Computed values

a-La2O3–Al2O3–HfO2 (38.8 mol% La2O3, 33.6 mol% Al2O3, 27.6 mol% HfO2) by r²SCAN+rVV10 (remark: a learned potential made the glass) -> harmonic heat capacity (500 K) 0.452 J/(g K), harmonic heat capacity (600 K) 0.467 J/(g K)
amorphous Si55Ge34Ca11 oxide by r²SCAN+rVV10 (remark: a learned potential made the glass) -> harmonic heat capacity (500 K) 0.787 J/(g K), harmonic heat capacity (600 K) 0.830 J/(g K)